{"formula": "Mg3Mn2N4", "sg": "P42/n", "xc": "DFT (r2SCAN)", "net spin moment [Bohr magnetons per atom]": 0.00}
{"formula": "Zr2VAl3", "sg": "R-3m", "xc": "DFT (r2SCAN)", "net spin moment [Bohr magnetons per atom]": 0.00}
{"formula": "Ti5V2FeC8", "sg": "I4/mmm", "xc": "DFT (r2SCAN)", "net spin moment [Bohr magnetons per atom]": 0.00}
{"formula": "orthorhombic Ti2PtO6", "sg": "Cmmm", "xc": "DFT (r2SCAN)", "net spin moment [Bohr magnetons per atom]": 0.00}